Computed values

compound  space group  functional  remark  result  lab value
AlVO₄ (aluminium orthovanadate)  P2/c  r2SCANh  -  theoretical band-gap energy 2.57 eV  -
LiFeO₂ (lithium iron dioxide)  C2/m  HSE06 hybrid DFT  -  crystal density 4.332 g cm⁻³; mean NN distance 2.059 Å; mean bond length at the Li site for 6-fold coordination 2.147 Å  LiFeO2 (cubic, Fm-3m): density 4.368 g/cm³ (single crystal)
AlGaN₂  R3m  DFT (PBEsol)  without LO-TO splitting  highest optical phonon frequency at Γ 777 cm⁻¹  -
AuGaTe₂  I-42d  r2SCAN meta-GGA  -  crystal density 7.205 g cm⁻³; mean NN distance 2.675 Å; unit-cell parameter a 6.260 Å; c 12.28 Å; mean bond length between the Ga site and its 4 nearest neighbours 2.657 Å  -